Calculations on monoclinic IrCoNi2Si4 (space group Pm) (+3% biaxial strain in the (001) plane) with r2SCAN meta-GGA yield a density of electronic states g(E) within roughly 0.2 eV on either side of the Fermi level of 0.343 states/eV per atom.
With GGA-PBE, we obtain for PdNi3Si4 (space group Pm) (+1% uniaxial strain along [100]) a density of electronic states g(E) within roughly 0.2 eV on either side of the Fermi level of 0.317 states/eV per atom, a strain-induced change in total energy of 0.766 meV/atom and a stress along the uniaxial loading direction (positive for tension) of 1.995 GPa.
With GGA-PBEsol, we obtain for cubic Ag2Cu3Se4 (space group P-43m) (-1.6% biaxial strain in the (001) plane) (remark: doubtful) a density of electronic states g(E) within roughly 0.2 eV on either side of the Fermi level of 0.717 states/eV per atom.
With RPBE, we obtain for trigonal HfNb2O6 (space group P-3m1) (remark: doubtful) a density of electronic states g(E) within roughly 0.2 eV on either side of the Fermi level of 0.254 states/eV per atom.